According to ωB97X-D3(BJ), the abstraction reaction WF6 + GeH3 → WF5 + GeH3F in the gas phase has a W–F interatomic distance for the bond that reacts in the first reactant of 1.84 Å, a BO_Mayer(W–F) of the reacting bond in reactant 1 of 1.09 and an atomic charge of W in the first reactant from Hirshfeld population analysis of 0.99 e.